According to r2SCAN meta-GGA, a (010)-oriented surface of monoclinic CdSnZnO3 (P21/m, monoclinic) (6.6 Å film) has a surface formation energy of 0.66 J/m^2.
At the DFT-LDA level, a (110)-oriented surface of B2 DyAl (5.0 Å film) (remark: doubtful: it includes the strain energy of another functional's geometry) shows a surface formation energy of 1.04 J/m^2.
According to DFT (PBEsol), a (110)-oriented surface of tetragonal FeCu8 (I4/mmm, tetragonal) (10.7 Å film) (remark: not the ground state) has a surface formation energy of 1.76 J/m^2.
At the HSE06 hybrid DFT level, the (100) surface of Co2Ni8Zn (C2/m) (18.2 Å film) (remark: doubtful: it includes the strain energy of another functional's geometry) shows a surface formation energy of 1.67 J/m^2.